Simulation summary

| compound | space group | theory | formation energy [eV per atom] |
|---|---|---|---|
| Ag2AlInSeS3 | P1 | r2SCAN | -0.7 |
| K2Rb2SeSO6 | P3m1 | PBEsol | -1.6 |